Formula  Symmetry  System  Theory  Result
Pr$_{4}$As$_{3}$Se  Cmmm  -  isotropic Eliashberg theory in r2SCAN  superconducting T$_{c}$ within the isotropic approximation to Eliashberg theory 0.0 K
Dy2Sn2O7  Fd-3m  temperature: 300  Boltzmann equation in r2SCAN  BTE-calculated mean phonon thermal conductivity κ$_{ph}$ at 300 K using the r²SCAN functional 3.41 W/m·K; smallest principal value of the lattice thermal conductivity tensor at 300 K calculated with the r²SCAN functional 3.41 W/m·K; ratio of largest to smallest principal lattice thermal conductivity at 300 K from the phonon Boltzmann equation at the r²SCAN level 1.00; mean relative phonon linewidth at 300 K (BTE, r2SCAN) 3.68 %; relative coherence contribution to the lattice thermal conductivity at 300 K (BTE, r2SCAN) 14.72 %